DFT (r2SCAN) gives an O atom (bonded to 1 In, 1 Ga and 2 Zn; 3.80 Å from the defect) at interstitial H (charge -1; as a hydroxyl; nearest metals Zn at 2.4 Å, Ga at 2.5 Å, Ga at 2.7 Å, Zn at 2.9 Å and Zn at 2.9 Å) in InGaZnO4 in the amorphous phase (remark: such values missed their lab check; a learned potential made the glass; it may ionize in a larger cell; metals trap two of the electrons, and in HSE06 such forms are almost never as stable as charge +1) a quadrupole coupling C_Q of ¹⁷O of -3.49 MHz and a field-gradient asymmetry η of 0.33.